Simulation summary

* Cd₂Si₂P₃As in C2, monoclinic: DFT (PBEsol) bulk elastic modulus 79 GPa
* Ir₂CoAl₃ in P4/mmm, tetragonal: DFT (PBEsol) bulk elastic modulus 228 GPa
* Ta2WRu in F-43m: DFT (PBEsol) bulk elastic modulus 269 GPa
* Li4CdN2 in R-3m: PET-OMat-S (machine-learned potential) bulk elastic modulus 62 GPa
* CaLa₂Hg₃ in P4/mmm, tetragonal: HSE06 hybrid DFT bulk elastic modulus 45 GPa
* Ag₂SnSSe₂ in Cmc2₁, orthorhombic: optPBE-vdW bulk elastic modulus 40 GPa
* Be₂CdZnTe₂Se₂ in Pmm2, orthorhombic: DFT (PBEsol) bulk elastic modulus 59 GPa
* MgCuAs in P6₃/mmc, hexagonal: DFT (PBEsol) bulk elastic modulus 78 GPa
* In4Ga2N5As in P3m1: PET-OMat-S (machine-learned potential) bulk elastic modulus 102 GPa
* InBPAs in Pmm2, orthorhombic: DFT-LDA bulk elastic modulus 96 GPa
* MgBeSe2 in Cm: PET-OMat-S (machine-learned potential) bulk elastic modulus 56 GPa
* CaNiAlSi₂ in I-4m2, tetragonal: DFT (PBEsol) bulk elastic modulus 102 GPa
* V2Mn3Si in R-3m: SevenNet-l3i5 (machine-learned potential) bulk elastic modulus 181 GPa
* NbW₃Mo₂C₃ in P3m1, trigonal: DFT (PBEsol) bulk elastic modulus 303 GPa
* SnTaSbO₆ in C2, monoclinic: DFT (PBEsol) bulk elastic modulus 110 GPa
* RhInBr₆ in C2, monoclinic: rVV10 bulk elastic modulus 20 GPa
* AgNiIn₂Bi₂ in F222, orthorhombic: DFT (PBEsol) bulk elastic modulus 75 GPa
* Sn3CuO4 in Amm2: DFT-LDA bulk elastic modulus 42 GPa
* K₂Sb₂SSe₃ in P1, triclinic: DFT (PBEsol) bulk elastic modulus 16 GPa
* AuInAg₂ in P4/mmm, tetragonal: PET-OMat-S (machine-learned potential) bulk elastic modulus 70 GPa
* RuNi₅Sn₂ in I4/mmm, tetragonal: DFT (PBEsol) bulk elastic modulus 195 GPa
* BeSiSb₂ in I-42d, tetragonal: r2SCAN meta-GGA bulk elastic modulus 62 GPa
* Yb₂BiTe in R-3m, rhombohedral: DFT (PBEsol) bulk elastic modulus 44 GPa
* Ra2YMoO6 in Fm-3m: PET-MAD-S 1.6 (machine-learned potential) bulk elastic modulus 118 GPa
* Ba₂HFBr₂ in P-4m2, tetragonal: DFT (PBEsol) bulk elastic modulus 39 GPa
* LiSr₂AuO₄ in P4/mmm, tetragonal: PET-OMat-S+D3(BJ) (machine-learned potential) bulk elastic modulus 93 GPa
* Cs2KInCl4 in P2/m: PET-OMAD-S (machine-learned potential) bulk elastic modulus 16 GPa
* Hg3TeS2 in C2: DFT (PBEsol) bulk elastic modulus 20 GPa
* Cd₂HgSeTe₂ in Cm, monoclinic: DFT (PBEsol) bulk elastic modulus 44 GPa
* MgZnCdSeTe2 in C2: PET-OMat-S (machine-learned potential) bulk elastic modulus 40 GPa
* Cs₂TiBr₄Cl₂ in I4/mmm, tetragonal: DFT (PBEsol) bulk elastic modulus 11 GPa
* Sc3SiC in Pm-3m: MACE-MPA-0 (machine-learned potential) bulk elastic modulus 107 GPa